Simulation summary

| Compound | Symmetry | System | Theory | Average nearest-neighbor distance [angstrom] | Mean Ag-site bond distance (CN = 13) [angstrom] |
|---|---|---|---|---|---|
| orthorhombic Ga2AgAu | Cmcm | lattice parameters set to AuZnGa2 values | DFT (r2SCAN) | 2.577 | 3.016 |